DFT results

* SrRu2Si2 (I4/mmm), no spin: DFT (r2SCAN) G-modulus 68 GPa, E-modulus 158 GPa
* post-perovskite calcium iridate: DFT-PBE G-modulus 69 GPa, E-modulus 180 GPa
* SbO2F (#62): r2SCAN+rVV10 G-modulus 35 GPa, E-modulus 88 GPa
* Ni4Zn3As (Im-3m): DFT (r2SCAN) G-modulus 34 GPa, E-modulus 97 GPa
* Na5Cu3Au2O10 (#2): r2SCAN+rVV10 G-modulus 35 GPa, E-modulus 91 GPa
* MoCr2Co2Be18 (#227): DFT (r2SCAN) G-modulus 128 GPa, E-modulus 297 GPa
* Mo3GaC (Pm-3m): DFT (r2SCAN) G-modulus 100 GPa, E-modulus 264 GPa
* AuBeAl (F-43m): DFT (r2SCAN) G-modulus 17.8 GPa, E-modulus 51 GPa
* HfGa4 (#139): DFT-PBE G-modulus 41 GPa, E-modulus 106 GPa
* Ca6PtPbN2 (Fm-3m): DFT (r2SCAN) G-modulus 48.8 GPa, E-modulus 116 GPa
* LuNi2RhB2 (#74): DFT (r2SCAN) G-modulus 122 GPa, E-modulus 310 GPa
* Na5InO4 (#59): DFT-PBE G-modulus 22.6 GPa, E-modulus 59 GPa
* Cs2HfHgPo4 (#121): r2SCAN+rVV10 G-modulus 10.9 GPa, E-modulus 27.4 GPa
* KBeP (P63/mmc): r2SCAN+rVV10 G-modulus 39 GPa, E-modulus 94 GPa
* Co2Be3 (P-3m1), no spin: DFT (r2SCAN) G-modulus 46 GPa, E-modulus 126 GPa
* YIr2Si2 (I4/mmm): DFT (r2SCAN) G-modulus 115 GPa, E-modulus 287 GPa
* PrMo2Si2C (#123): DFT-PBE G-modulus 96 GPa, E-modulus 242 GPa
* Ce2Co3Al (R-3m): DFT-PBE G-modulus 29 GPa, E-modulus 80 GPa
* ZrFe4P12 (#204): DFT (r2SCAN) G-modulus 135 GPa, E-modulus 321 GPa
* NbOBr2 (niobium oxydibromide) (#5): r2SCAN+rVV10 G-modulus 23 GPa, E-modulus 56 GPa
* CrFeB3 (Cmcm): DFT (r2SCAN) G-modulus 195 GPa, E-modulus 463 GPa
* RuP (ruthenium monophosphide) (#62): DFT-PBE G-modulus 84 GPa, E-modulus 222 GPa
* KLi2BSe3 (P21/m): DFT-PBE G-modulus 5 GPa, E-modulus 13 GPa
* AgAuIn2Te4 (#55): r2SCAN+rVV10 G-modulus 14 GPa, E-modulus 34 GPa
* Ba2Pt8Ag2Zn7 (#12): DFT (r2SCAN) G-modulus 45 GPa, E-modulus 119 GPa
* FeBeSi (#107): DFT (r2SCAN) G-modulus 190 GPa, E-modulus 440 GPa
* A15 Ti3Ir (Pm-3n): DFT-PBE G-modulus 8 GPa, E-modulus 25 GPa
* Zr3ZnN (#63): DFT (r2SCAN) G-modulus 84 GPa, E-modulus 210 GPa
* Mo2ReB3 (#63): DFT-PBE G-modulus 173 GPa, E-modulus 440 GPa
* K2MgB7P9 (P1): r2SCAN+rVV10 G-modulus 43 GPa, E-modulus 105 GPa
* TmPt2Cd (#225): DFT-PBE G-modulus 18 GPa, E-modulus 51 GPa
* gamma-lithium iron dioxide: r2SCAN+U G-modulus 90 GPa, E-modulus 223 GPa